DD-r2SCAN gives the V$_{O}$–N$_{O}$ center in c-In$_{2}$O$_{3}$ (M$_{tot}$ = 0 μ_B at q = +3, M$_{tot}$ = 1 μ_B at q = +2, metastable state at q = +2) (remark: one charge is never the lowest (negative U); the pair isn't bound at some charges; the host also self-traps holes; such barriers missed their lab check, and real ones can be far lower) a classical thermal barrier for hole capture from the 1D configuration-coordinate model, starting charge state +2 of 1.45 eV. r2SCAN molecular dynamics gives the recoil ejection of F from the surface of aminated monoclinic HfO2(001), with 3.8 bridging NH2 and 3.8 bridging OH per nm², then modified (added HF: 5.7 per nm²) (F atom 2.32 Å below the topmost atom, with 1 F-Hf bond to the surface, 8.616 eV recoil along the outward surface normal, 1.06 nm² cell, 0 K, single trajectory) (remark: the fragment may still share charge with the slab where its flight was stopped) an increase in potential energy at t = 47.23 fs of 4.30 eV, an increase in potential energy at t = 54.31 fs of 4.54 eV, an increase in potential energy at t = 63.16 fs of 4.70 eV, an increase in potential energy at t = 70.66 fs of 4.87 eV and an increase in potential energy at t = 79.66 fs of 5.08 eV. PBEsol on r2SCAN geometries predicts that the recoil ejection of H from the surface of initially bare Si(100), with buckled dimers (p(2×2)), then modified (added HCl: 5.1 per nm²) (kick along the outward normal to the H atom, which has 1 H-Si bond to the surface and lies 0.81 Å below the highest atom, 1.18 nm² cell at 0 K) (remark: the same calculation in r2SCAN missed its lab check on differences between elements' cohesive energies) has a neutral H removal energy at frozen geometry of 3.63 eV. HSE predicts that the point defect Ru$_{i}$ in Ga$_{7}$AlAs$_{8}$ (F$\bar{4}$3m) (alloy with an ordered atomic arrangement) (remark: a lower state may be missing; this method missed its lab check on levels) has a ZPL position for electron capture by a center of charge +1 of 0.83 eV, a relaxation energy for electron capture in charge state +1 of 0.15 eV, a ⟨ħω⟩ (e⁻ capture, initial q = +1) of 24 meV, a S (Huang–Rhys, lower bound) for e⁻ capture at q = +1 of 6.2, a classical NMP barrier (e⁻ capture, initial charge state +1) of 0.80 eV and an E$_{em}$ (radiative e⁻ capture, initial charge +1) of 0.69 eV. RPBE//rev-vdW-DF2 gives the reaction Al(CH$_{3}$)$_{2}$Cl* + ZrCl$_{4}$* → Al(CH$_{3}$)$_{2}$Cl$_{2}$* + ZrCl$_{3}$* on D0₂₃-structured ZrAl$_{3}$(110) with Al termination (remark: this method puts whole depositions too far uphill) a ΔE of reaction with adsorbates at infinite separation of 0.50 eV. rev-vdW-DF2 gives MoOCl4 adsorbed on Si-terminated Mo3Si(110) precovered with 5.2 I per nm² (1.35 nm² cell) (remark: this method missed its lab check on clean surfaces) an adsorbate binding energy (negative = attractive) of -2.27 eV. HSE predicts that an F-decorated regular C-C bond near the interface of SiO$_{2}$ on polar 4H-SiC faces, model 4 (1.1 Å from the SiO$_{2}$/4H-SiC(0001) Si-face interface (interface 1), on the 4H-SiC side) (remark: one site in one model; the passivant doesn't stay bonded at the defect; the defect moves or rebonds away from this site; its depth differs with its charge; this method missed its lab check) has an E(+1/-1) − E$_{V}$ in terms of the 4H-SiC valence band edge of 1.28 eV. r²SCAN predicts that a Zn atom (bonded to 5 O; 3.94 Å from the defect) at an O vacancy holding two H (charge +2; as one H on metal and a hydroxyl; the missing O was bonded to 4 Zn; nearest metals Zn at 1.9 Å, Zn at 2.0 Å, Zn at 2.2 Å, Zn at 2.4 Å and Zn at 2.7 Å) in amorphous indium-zinc oxide (1:5 In:Zn) (remark: such values missed their lab check; a learned potential made the glass) has a nuclear quadrupole coupling constant C_Q of ⁶⁷Zn of 10.3 MHz and a η$_{Q}$ of 0.66.